Task: estimate the r2SCAN+rVV10 result for the etch step *ReCl2 + *Cl → ReCl3(g) (the Re is an adatom, and takes Cl from the terrace) on Re(0001) with a terrace Cl density of 1.0 per nm² (1.05 nm² cell) (remark: not checked against measurements).
Answer: energy of reaction to the adsorbed products, desorption energy not included 1.05 eV

Task: estimate the optB88-vdW//rev-vdW-DF2 result for COOH* → COH* + O* on Rh(111) (remark: not checked against measurements).
Answer: reaction energy at infinite separation of the adsorbed species -0.04 eV